Simulation summary

[PBEsol+U] cubic perovskite KNiF3 (remark: not the ground state): magnetic moment = 0.40 μ_B/atom
[r²SCAN+D3(BJ)-ATM] α-V2O5, P = 1 GPa: frequency of the lowest Γ-point optical mode (negative values denote imaginary frequencies) = 63.21 cm^-1, mean clamped-ion dielectric constant = 5.277, long-wavelength refractive index n_∞ averaged over polarisation directions = 2.297 [expt.: V2O5 (Pmmn) at ambient pressure: electronic permittivity 4, refractive index 2.42]